* S in P21/c, -3.6% uniaxial strain along [001]: HSE06+D3 d_max from S to its first coordination shell 2.053 Å, mean transverse normal strain 0.704 %